r2SCAN meta-GGA predicts that calcite-type InBO3 [No. 167] has a mass density of 5.50 g/cm3, an E_hull (compound itself excluded from the hull) of -90 meV/atom and a cohesive energy of the solid of 5.68 eV per atom.

r2SCAN meta-GGA predicts that Sr3(BO3)P [No. 194] has a mass density of 3.83 g/cm3 and a cohesive energy of the solid of 5.51 eV per atom.

r2SCAN meta-GGA predicts that Ni3Ta7O19 [P63/m] has a mass density of 8.59 g/cm3, an E_hull (compound itself excluded from the hull) of 122 meV/atom and a cohesive energy of the solid of 6.89 eV per atom.

r2SCAN+rVV10 predicts that Na2InGaGe4N8 [P-4] has a mass density of 5.39 g/cm3, an E_hull (compound itself excluded from the hull) of 94 meV/atom and a cohesive energy of the solid of 4.22 eV per atom.

r2SCAN meta-GGA predicts that Zn3Ti2GeN6 [No. 8] has a mass density of 5.25 g/cm3, an E_hull (compound itself excluded from the hull) of 41 meV/atom and a cohesive energy of the solid of 4.65 eV per atom.

r2SCAN+U gives MgFe5O9 [No. 2] a mass density of 4.90 g/cm3 and an E_hull (compound itself excluded from the hull) of 52 meV/atom.

r2SCAN meta-GGA gives KBaScPoO6 [No. 216] a mass density of 6.15 g/cm3, an E_hull (compound itself excluded from the hull) of -55 meV/atom and a cohesive energy of the solid of 4.89 eV per atom.

r2SCAN meta-GGA gives Hf12Mo3C14 [No. 8] (ISPIN = 1) a mass density of 12.01 g/cm3, a cohesive energy of the solid of 7.75 eV per atom and an electronic density of states at the Fermi level N(EF) of 0.271 per eV per atom.